Calculated properties

optB88-vdW predicts that the (001) surface plane of As2HfNi [No. 62] (thickness t = 19.4 Å) has an electronic DOS in a window of about ±0.2 eV centered on the Fermi energy of 0.552 states/eV per atom.
r²SCAN gives the (010) surface of VW2GeSi5 [Fmm2] (6.8 Å film) an electronic DOS in a window of about ±0.2 eV centered on the Fermi energy of 0.610 states/eV per atom.
LDA gives the (100) surface plane of CaGe2PtSi [No. 107] (thickness t = 4.4 Å) an electronic DOS in a window of about ±0.2 eV centered on the Fermi energy of 0.739 states/eV per atom.
PBEsol predicts that the (11-20) surface plane of Ag2Al5Ni [No. 160] (thickness t = 5.7 Å) (remark: doubtful: the cells may differ in a second way, such as a distortion that only some of them made, so their differences needn't come from the stated change) has an electronic DOS in a window of about ±0.2 eV centered on the Fermi energy of 0.527 states/eV per atom.